Compound  Space group  Case  Functional  Theoretical smallest direct gap [eV]
CaCdF4  C2/m  (100) surface, 18.7 Å film  HSE06@PBE  6.465